1. Hf3Pd2Al3 (space group P-62m), in the unit cell of Hf3Pd2In3: r²SCAN+SOC electronic density of states near the Fermi level (within about 0.2 eV) 0.579 states/eV per atom
2. Ga2B2N3P (space group P3m1): rMGGAC electronic density of states near the Fermi level (within about 0.2 eV) 0.141 states/eV per atom
3. SrMgAg5 (space group I-4m2), under biaxial strain of +0.5% in the (001) plane: AM05 electronic density of states near the Fermi level (within about 0.2 eV) 0.390 states/eV per atom
4. MoCl3 (space group Pm-3m): PBEsol+SOC (remark: doubtful: a missing or small moment may come from starting with too little spin, or none) electronic density of states near the Fermi level (within about 0.2 eV) 1.217 states/eV per atom
5. PtNi2Ge4 (space group R-3m), +1.2% biaxial strain in the (0001) plane: GGA-PBEsol electronic density of states near the Fermi level (within about 0.2 eV) 0.344 states/eV per atom, elastic strain energy 3.458 meV/atom, average in-plane normal stress (+ tensile, − compressive) 3.118 GPa
6. L12 Pt3Sn, under uniaxial strain of -2% in the [111] direction: r²SCAN-L electronic density of states near the Fermi level (within about 0.2 eV) 0.305 states/eV per atom, average v_F 2.913 10⁵ m/s, elastic strain energy 3.948 meV/atom, uniaxial stress (tension positive) -3.787 GPa
7. Sn (space group Pm-3n): DFT-LDA (remark: doubtful: the k-mesh, or the interpolation on it, may be too coarse) electronic density of states near the Fermi level (within about 0.2 eV) 0.615 states/eV per atom
8. Co3Pd2Ge3 (space group P3m1): HSE electronic density of states near the Fermi level (within about 0.2 eV) 0.315 states/eV per atom, spin polarization near E_F -51.30 %, maximum local spin moment 1.991 Bohr magnetons
9. Co2AuSn (space group P4/mmm), under biaxial strain of -2% in the (100) plane: MVS electronic density of states near the Fermi level (within about 0.2 eV) 1.085 states/eV per atom, average v_F 2.598 10⁵ m/s, spin polarization near E_F -62.77 %, maximum local spin moment 1.375 Bohr magnetons
10. Sn3Te (space group P4/mmm): DFT-LDA (remark: doubtful) electronic density of states near the Fermi level (within about 0.2 eV) 0.484 states/eV per atom, average v_F 7.844 10⁵ m/s
11. Zr3Co2Cu (space group P4/mmm), under biaxial strain of -0.5% in the (001) plane: r²SCAN electronic density of states near the Fermi level (within about 0.2 eV) 0.966 states/eV per atom, elastic strain energy 0.692 meV/atom, average in-plane normal stress (+ tensile, − compressive) -0.953 GPa
12. MnFeGe (space group P6_3/mmc): r²SCAN electronic density of states near the Fermi level (within about 0.2 eV) 0.903 states/eV per atom, spin polarization near E_F -61.57 %, maximum local spin moment 3.579 Bohr magnetons